Simulation summary

Within HSE06 on r²SCAN geometries, an In atom (bonded to 6 O; 2.63 Å from the defect) at interstitial H (charge -1; as a hydroxyl; nearest metals In at 2.5 Å, In at 2.6 Å, In at 2.8 Å, In at 2.8 Å and In at 3.0 Å) in amorphous In2O3 (a-In2O3) (remark: such values missed their lab check, which had only other elements; a learned potential made the glass; it may ionize in a larger cell; metals trap two of the electrons, and in HSE06 such forms are almost never as stable as charge +1; includes a lasting rearrangement of the glass) is found to have a ¹¹⁵In nuclear quadrupole coupling constant (C_Q) of -217 MHz.